First-principles data

compound & symmetry & method & result \\
\hline
Na$_{3}$AlP$_{3}$O$_{9}$N & P2$_{1}$3, No. 198 & r²SCAN & electric field gradient V$_{zz}$ at Al -0.087 ×10²¹ V/m²; asymmetry parameter of the electric field gradient at Al 0.00; Al quadrupolar coupling constant C$_{Q}$ (absolute value) 0.310 MHz; frequency of the uppermost Al NQR line 0.093 MHz; electric field gradient V$_{zz}$ at P 4.20 ×10²¹ V/m²; asymmetry parameter of the electric field gradient at P 0.66 \\
NaAg$_{3}$S$_{2}$ & Fd-3m, No. 227 & r²SCAN & number of electrons in occupied 4d states per Ag atom 9.8; silver 4d band centre (filled states only, valence band top at zero) -3.77 eV; number of electrons in occupied 3p states per S atom 5.0; sulfur 3p band centre (filled states only, valence band top at zero) -2.64 eV \\